Calculated properties

Crystal	Space group	Theory	Average volume per atom [A^3/atom]
LaRh6Si4	P-6m2	r²SCAN	14.8
monoclinic CuMg2BSe4	Pc	r²SCAN+rVV10	21.1